Simulation summary

Within ωB97M-V//ωB97X-D3(BJ), gaseous Sb(SH)2 (name: bis(sulfanyl)antimony) is found to have a contribution of antimony 5p atomic orbitals to the molecular orbital holding the excess electron in the relaxed anion of 93 % and a r$_{rms}$ (added-electron orbital, anion at its optimized geometry) of 1.9 angstrom.
gaseous SbCl2I (name: dichloroiodoantimony) was studied in ωB97M-V//ωB97X-D3(BJ), where its contribution of antimony 5p atomic orbitals to the molecular orbital holding the excess electron in the relaxed anion equals 73 %, its contribution of chlorine 3p atomic orbitals to the molecular orbital holding the excess electron in the relaxed anion equals 14 %, its contribution of iodine 5p atomic orbitals to the molecular orbital holding the excess electron in the relaxed anion equals 11 % and its r$_{rms}$ (added-electron orbital, anion at its optimized geometry) equals 2.1 angstrom.
gaseous SbH2Cl (name: chlorodihydridoantimony) was studied in ωB97M-V//ωB97X-D3(BJ), where its contribution of antimony 5p atomic orbitals to the molecular orbital holding the excess electron in the relaxed anion equals 73 %, its contribution of chlorine 3p atomic orbitals to the molecular orbital holding the excess electron in the relaxed anion equals 22 % and its r$_{rms}$ (added-electron orbital, anion at its optimized geometry) equals 2.2 angstrom.
Within ωB97M-V//ωB97X-D3(BJ), gaseous SbH(NHMe)2 (name: hydridobis(methylamido)antimony) (remark: the ion is at best metastable) is found to have a contribution of antimony 5p atomic orbitals to the molecular orbital holding the excess electron in the relaxed anion of 62 %, a contribution of nitrogen 2p atomic orbitals to the molecular orbital holding the excess electron in the relaxed anion of 26 %, a weight of the relaxed anion's excess-electron orbital outside the span of the occupied free-atom shells of 5 % and a r$_{rms}$ (added-electron orbital, anion at its optimized geometry) of 2.2 angstrom.
gaseous SbH2Et (name: ethyldihydridoantimony) was studied in ωB97M-V//ωB97X-D3(BJ) (remark: the ion is at best metastable), where its contribution of antimony 5p atomic orbitals to the molecular orbital holding the excess electron in the relaxed anion equals 48 %, its contribution of hydrogen 1s atomic orbitals to the molecular orbital holding the excess electron in the relaxed anion equals 19 %, its contribution of carbon 2p atomic orbitals to the molecular orbital holding the excess electron in the relaxed anion equals 14 %, its contribution of carbon 2s atomic orbitals to the molecular orbital holding the excess electron in the relaxed anion equals 5 %, its weight of the relaxed anion's excess-electron orbital outside the span of the occupied free-atom shells equals 10 % and its r$_{rms}$ (added-electron orbital, anion at its optimized geometry) equals 2.5 angstrom.
Within ωB97M-V//ωB97X-D3(BJ), gaseous SbH2(SMe) (name: dihydrido(methanethiolato)antimony) is found to have a contribution of antimony 5p atomic orbitals to the molecular orbital holding the excess electron in the relaxed anion of 62 %, a contribution of sulfur 3p atomic orbitals to the molecular orbital holding the excess electron in the relaxed anion of 29 %, a weight of the relaxed anion's excess-electron orbital outside the span of the occupied free-atom shells of 5 % and a r$_{rms}$ (added-electron orbital, anion at its optimized geometry) of 2.5 angstrom.
gaseous SbCl2(NHMe) (name: dichloro(methylamido)antimony) was studied in ωB97M-V//ωB97X-D3(BJ), where its contribution of antimony 5p atomic orbitals to the molecular orbital holding the excess electron in the relaxed anion equals 75 %, its contribution of nitrogen 2p atomic orbitals to the molecular orbital holding the excess electron in the relaxed anion equals 12 %, its contribution of chlorine 3p atomic orbitals to the molecular orbital holding the excess electron in the relaxed anion equals 9 % and its r$_{rms}$ (added-electron orbital, anion at its optimized geometry) equals 2.0 angstrom.
Within ωB97M-V//ωB97X-D3(BJ), gaseous SbCl (name: antimony monochloride) is found to have a contribution of antimony 5p atomic orbitals to the molecular orbital holding the excess electron in the relaxed anion of 94 %, a contribution of chlorine 3p atomic orbitals to the molecular orbital holding the excess electron in the relaxed anion of 5 % and a r$_{rms}$ (added-electron orbital, anion at its optimized geometry) of 1.9 angstrom.
Within ωB97M-V//ωB97X-D3(BJ), gaseous SbHF2 (name: difluorohydridoantimony) is found to have a contribution of antimony 5p atomic orbitals to the molecular orbital holding the excess electron in the relaxed anion of 88 %, a contribution of fluorine 2p atomic orbitals to the molecular orbital holding the excess electron in the relaxed anion of 11 % and a r$_{rms}$ (added-electron orbital, anion at its optimized geometry) of 1.8 angstrom.
Within ωB97M-V//ωB97X-D3(BJ), gaseous SbEt (name: ethylantimony) is found to have a contribution of antimony 5p atomic orbitals to the molecular orbital holding the excess electron in the relaxed anion of 96 % and a r$_{rms}$ (added-electron orbital, anion at its optimized geometry) of 2.1 angstrom.
Within ωB97M-V//ωB97X-D3(BJ), gaseous SbH2(iPr) (name: dihydrido(isopropyl)antimony) (remark: the ion is at best metastable) is found to have a contribution of antimony 5p atomic orbitals to the molecular orbital holding the excess electron in the relaxed anion of 48 %, a contribution of hydrogen 1s atomic orbitals to the molecular orbital holding the excess electron in the relaxed anion of 20 %, a contribution of carbon 2p atomic orbitals to the molecular orbital holding the excess electron in the relaxed anion of 16 %, a contribution of carbon 2s atomic orbitals to the molecular orbital holding the excess electron in the relaxed anion of 5 %, a weight of the relaxed anion's excess-electron orbital outside the span of the occupied free-atom shells of 8 % and a r$_{rms}$ (added-electron orbital, anion at its optimized geometry) of 2.4 angstrom.
Within ωB97M-V//ωB97X-D3(BJ), gaseous Sb(CF3)Cl2 (name: dichloro(trifluoromethyl)antimony) is found to have a contribution of antimony 5p atomic orbitals to the molecular orbital holding the excess electron in the relaxed anion of 76 %, a contribution of chlorine 3p atomic orbitals to the molecular orbital holding the excess electron in the relaxed anion of 20 % and a r$_{rms}$ (added-electron orbital, anion at its optimized geometry) of 1.9 angstrom.
Within ωB97M-V//ωB97X-D3(BJ), gaseous Sb(OEt) (name: ethoxoantimony) is found to have a contribution of antimony 5p atomic orbitals to the molecular orbital holding the excess electron in the relaxed anion of 95 % and a r$_{rms}$ (added-electron orbital, anion at its optimized geometry) of 2.0 angstrom.